Calculated properties

r2SCAN+rVV10 run on K2Se2S (Cmc21, No. 36) finished: volume = 29.2 Å³ per atom
r2SCAN run on MgZn4(Se2O4)(Se2O5)2(SeO3)2 (P1, No. 1) finished: electron density of states mass = 4.6 m_e, effective density of conduction states at 300 K = 2.5e+20 per cm³, distance to the next conduction band = 0.07 eV, hole mass = 7.9 m_e, hole density of states mass = 10 m_e, effective density of valence states at 300 K = 8.2e+20 per cm³
r2SCAN run on Na2MnSn2S6 (C2/m, No. 12), 119Sn Mössbauer effect finished: isomer shift against CaSnO3 or SnO2 (Sn) = 1.09 mm/s, quadrupole splitting (Sn) = -0.26 mm/s, field gradient Vzz (Sn) = 3.15 ×10²¹ V/m², field gradient's asymmetry (Sn) = 0.09
r2SCAN+rVV10 shifted to the HSE06 gap run on Tl2CuHgCl6 (C2/m, No. 12) finished: computed onset above band gap = 0.02 eV, onset of direct absorption at 10 per μm = 2.47 eV, direct absorption at 589 nm = 0.00 per μm, efficiency of an ideal solar cell 0.5 μm thick by direct absorption = 12.6 %
r2SCAN run on MgIr4Zn2Sn (P4/mmm) finished: volume = 14.6 Å³ per atom
r2SCAN run on Sr2Bi2O5 (Pnma) finished: electron mass (along c) = 0.21 m_e, electron mass (along b) = 1.9 m_e, electron mass (along a) = 5.3 m_e
r2SCAN run on Ta2V3Mo6 (C2/m, No. 12) finished: electrons per atom (filled shells, Ta 5d) = 4.1, band centre from the Fermi level (filled shells, Ta 5d) = -2.06 eV, electrons per atom (filled shells, V 3d) = 3.8, band centre from the Fermi level (filled shells, V 3d) = -1.53 eV, electrons per atom (filled shells, Mo 4d) = 5.3, band centre from the Fermi level (filled shells, Mo 4d) = -2.45 eV
r2SCAN run on Ba2NiC2 (P-3m1, No. 164) finished: site moments (Ba) = 0.10 μB, site moments (Ni) = 0.15 μB
r2SCAN run on Y3GeS2 (Immm, No. 71) finished: nearest neighbours (Y–Ge) = 2.82 Å, nearest neighbours (Y–S) = 2.83 Å
r2SCAN+rVV10 run on Cs2Hg3Sn2S8 (P-1, No. 2) finished: distance to the next valence band = 0.03 eV
r2SCAN with spin–orbit coupling run on Ba2ZnO3 (C2/c) finished: valence spin splitting = 0.00 meV, valence spin splitting coefficient α = 0.00 eV Å, conduction spin splitting = 0.00 meV, conduction spin splitting coefficient α = 0.00 eV Å
r2SCAN run on Ni2RhPt (I-4m2) finished: formation energy = -0.06 eV per atom
r2SCAN+U run on RbFeMo2O8 (P-3m1) finished: field gradient Vzz (Rb) = -4.64 ×10²¹ V/m², field gradient's asymmetry (Rb) = 0.00, quadrupole coupling size (Rb) = 15.0 MHz, highest NQR line (Rb) = 7.49 MHz, field gradient Vzz (Fe) = -0.60 ×10²¹ V/m², field gradient's asymmetry (Fe) = 0.02
HSE06 run on MoOF3 (Cm, No. 8) finished: computed band gap = 1.63 eV
r2SCAN run on CaNi2AsP (I4mm, No. 107) finished: electrons per atom (filled shells, P 3p) = 4.0, band centre from the Fermi level (filled shells, P 3p) = -4.74 eV
r2SCAN+U run on La3CeO6 (R-3) finished: electron density of states mass = 0.44 m_e, effective density of conduction states at 300 K = 7.4e+18 per cm³, distance to the next conduction band of its spin = 0.59 eV, distance to the conduction bottom of the other spin = 0.04 eV, hole density of states mass = 19 m_e, effective density of valence states at 300 K = 2e+21 per cm³
r2SCAN shifted to the HSE06 gap run on Li2NpO4 (Pnma, No. 62) finished: refractive index at long wavelengths = 2.03, electronic permittivity = 4.13, refractive index at 589 nm = 2.09, birefringence at long wavelengths = 0.017, birefringence at 589 nm = 0.004, Abbe number = 26
r2SCAN run on Sc8CoPt2 (C2/m, No. 12) finished: electrons per atom (filled shells, Sc 3d) = 1.9, band centre from the Fermi level (filled shells, Sc 3d) = -1.46 eV, electrons per atom (filled shells, Co 3d) = 7.9, band centre from the Fermi level (filled shells, Co 3d) = -1.96 eV, electrons per atom (filled shells, Pt 5d) = 8.9, band centre from the Fermi level (filled shells, Pt 5d) = -3.75 eV
r2SCAN run on ZnH4C4O4 (C2/c) finished: mean Bader charge (Zn) = 1.40 e, mean Bader charge (H) = 0.07 e, mean Bader charge (C) = 0.84 e, mean Bader charge (O) = -1.27 e
r2SCAN run on Ti2Fe2Co2InAl (P-4m2, No. 115) finished: largest spin moment within a sphere = 2.16 μB, mean spin splitting in the top 1 eV of filled states = 0.087 eV, mean spin splitting in the bottom 1 eV of empty states = 0.066 eV, largest spin polarisation of a current = 33 %, best other order less best altermagnet = 9.6 meV per magnetic atom
r2SCAN run on GdZnIn (P63/mmc) finished: magnetic moment = 2.51 μB per atom
r2SCAN+rVV10 run on Ba4Te3 (R-3m) finished: shear modulus = 9.4 GPa, Young's modulus = 24.8 GPa, Poisson ratio = 0.32, density = 4.59 g/cm³, hydrostatic bulk modulus = 22.9 GPa, universal anisotropy index = 0.23
r2SCAN+rVV10 run on C10H16N2O8 (P-1, No. 2) finished: formation energy = -0.58 eV per atom
r2SCAN run on HfTiMoAl (F-43m, No. 216) finished: reflectance (450 nm) = 53 %, reflectance (550 nm) = 49 %, reflectance (633 nm) = 51 %, reflectance (650 nm) = 52 %